Simulation summary

1. Be2TeO (Cm): r2SCAN (remark: doubtful: the cell and its end members may not have kept one structure) energy relative to the composition-weighted average of BeO and BeTe in their P63mc forms 322.1 meV/atom